DFT results

F solute at the (10-13)[1-210] symmetrical tilt grain boundary in hcp Ru, 1 solute atom per 0.67 nm² by r2SCAN meta-GGA (remark: not checked against measurements; the host has moments that may be an artifact) → solute segregation energy at the as-cleaved fracture surface, no redistribution to more stable sites, relative to a substitutional site in bulk Ru (negative means attraction to the surface) -4.50 eV